First-principles data

crystal; symmetry; case; method; result
RbVF3; P63mc, #186; -; r²SCAN+U; net magnetic moment μ 0.00 μB per atom
CsNaSc2S4; R-3m, #166; -; r²SCAN+rVV10; formation enthalpy -2.00 eV atom⁻¹
Ag2CdBr4; I-4; -; r²SCAN+rVV10; net magnetic moment μ 0.00 μB per atom
Th(SO4)F2; P4/n; shells: F 2p O 2p; PBE-1/2 on F 2p and O 2p; excess of the least direct gap over the band gap in PBE-1/2 on F 2p and O 2p 0.00 eV
Mn2IrBe3; P63/mmc, #194; -; r2SCAN meta-GGA; V/N 11.2 A^3/atom
ordered TlBr0.5Cl0.5; R-3m, #166; -; an optimally tuned hybrid (PBE-based, with a spin-orbit correction); calculated optimally tuned hybrid-functional separation between the lowest direct gap and the fundamental gap 0.00 eV
K3NCl6; C2/m; -; r2SCAN meta-GGA; "crystallographic density Dx 1.92 g/cm³; cohesion energy 2.90 eV atom⁻¹"
K4CuO4; P-421c, #114; -; r2SCAN meta-GGA; "site magnetic moment (max.) 1.04 Bohr magnetons; net magnetization 0.22 T"